Calculated properties

Q: What does PBEsol on r²SCAN geometries give for a recoiling N atom in Si2N2O (sinoite structure, axes c < b < a, bonded to 3 Si, 200-atom cell at 0 K, kicked about 3° off the line of one of its bonds, away from that neighbour, 60° from pointing at a bonded neighbour, 14° from the c axis, on a line that passes 1.1 Å from the N atom 2.5 Å ahead, one trajectory after a recoil of 15.7 eV) (remark: not checked against measurements)?
A: The excess energy of the relaxed damaged cell over the undamaged cell is 8.12 eV.